PBEsol + defect scattering theory predicts that interstitial W in Ni2Al3 (space group P-3m1) (remark: not checked against measurements) has a residual resistivity in the dilute limit (averaged over directions) of 43.1 μΩ cm per at.%.